Calculated properties

Within r2SCAN+rVV10, amorphous Sb36Ge14Te50 (remark: a learned potential made the glass; this method failed its lab check; its conductivities tend to be low) is found to have a Allen-Feldman thermal conductivity (600 K) of 0.155 W/(m K).
Within r2SCAN+rVV10, a-TiAlOx (Ti:Al = 53:47) (remark: a learned potential made the glass; this method failed its lab check; its conductivities tend to be low) is found to have a Allen-Feldman thermal conductivity (600 K) of 1.60 W/(m K).
a-Ge–Te (21 at.% Ge and 79 at.% Te) was studied in r2SCAN+rVV10 (remark: a learned potential made the glass; this method failed its lab check; its conductivities tend to be low), where its Allen-Feldman thermal conductivity (600 K) equals 0.129 W/(m K).
Within r2SCAN+rVV10, amorphous Si53Mg47 oxynitride with 43% N (remark: a learned potential made the glass; this method failed its lab check; its conductivities tend to be low) is found to have a Allen-Feldman thermal conductivity (100 K) of 0.514 W/(m K), a Allen-Feldman thermal conductivity (150 K) of 0.777 W/(m K), a Allen-Feldman thermal conductivity (200 K) of 0.963 W/(m K), a Allen-Feldman thermal conductivity (250 K) of 1.09 W/(m K), a Allen-Feldman thermal conductivity (400 K) of 1.31 W/(m K) and a Allen-Feldman thermal conductivity (500 K) of 1.38 W/(m K).
Within r2SCAN+rVV10, amorphous Ti50Zr35Ta15 oxide (remark: a learned potential made the glass; this method failed its lab check; its conductivities tend to be low) is found to have a Allen-Feldman thermal conductivity (600 K) of 1.21 W/(m K).
Within r2SCAN+rVV10, amorphous C48B26N26 at 2.574 g/cm³ (remark: a learned potential made the glass; this method failed its lab check; its conductivities tend to be low) is found to have a Allen-Feldman thermal conductivity (600 K) of 2.69 W/(m K).
amorphous C61B25H14 at 2.478 g/cm³ was studied in r2SCAN+rVV10 (remark: a learned potential made the glass; this method failed its lab check; its conductivities tend to be low), where its Allen-Feldman thermal conductivity (100 K) equals 0.421 W/(m K), its Allen-Feldman thermal conductivity (150 K) equals 0.775 W/(m K), its Allen-Feldman thermal conductivity (200 K) equals 1.12 W/(m K), its Allen-Feldman thermal conductivity (250 K) equals 1.42 W/(m K), its Allen-Feldman thermal conductivity (400 K) equals 2.05 W/(m K) and its Allen-Feldman thermal conductivity (500 K) equals 2.29 W/(m K).
Within r2SCAN+rVV10, amorphous boron yttrium aluminum oxide (Y/(B+Y+Al) = 0.32, Al/(B+Y+Al) = 0.18) (remark: a learned potential made the glass; this method failed its lab check; its conductivities tend to be low) is found to have a Allen-Feldman thermal conductivity (100 K) of 0.398 W/(m K), a Allen-Feldman thermal conductivity (150 K) of 0.528 W/(m K), a Allen-Feldman thermal conductivity (200 K) of 0.611 W/(m K), a Allen-Feldman thermal conductivity (250 K) of 0.667 W/(m K), a Allen-Feldman thermal conductivity (400 K) of 0.762 W/(m K) and a Allen-Feldman thermal conductivity (500 K) of 0.798 W/(m K).
Within r2SCAN+rVV10, a-Ge–Sb–Te–Se (14 at.% Ge, 20 at.% Sb, 16 at.% Te and 50 at.% Se) (remark: a learned potential made the glass; this method failed its lab check; its conductivities tend to be low) is found to have a Allen-Feldman thermal conductivity (600 K) of 0.139 W/(m K).
Within r2SCAN+rVV10, a-B–C (52 at.% B and 48 at.% C, 2.981 g/cc) (remark: a learned potential made the glass; the glass is under strong stress; this method failed its lab check; its conductivities tend to be low) is found to have a Allen-Feldman thermal conductivity (600 K) of 3.00 W/(m K).
amorphous indium gallium zinc oxide (In0.71Ga0.16Zn0.13O1.435) was studied in r2SCAN+rVV10 (remark: a learned potential made the glass; this method failed its lab check; its conductivities tend to be low), where its Allen-Feldman thermal conductivity (100 K) equals 0.461 W/(m K), its Allen-Feldman thermal conductivity (150 K) equals 0.605 W/(m K), its Allen-Feldman thermal conductivity (200 K) equals 0.704 W/(m K), its Allen-Feldman thermal conductivity (250 K) equals 0.770 W/(m K), its Allen-Feldman thermal conductivity (400 K) equals 0.869 W/(m K) and its Allen-Feldman thermal conductivity (500 K) equals 0.898 W/(m K).
Within r2SCAN+rVV10, a-SiCN (atomic ratio Si:C:N = 52:23:25, 2.590 g/cc) (remark: a learned potential made the glass; this method failed its lab check; its conductivities tend to be low) is found to have a Allen-Feldman thermal conductivity (600 K) of 1.36 W/(m K).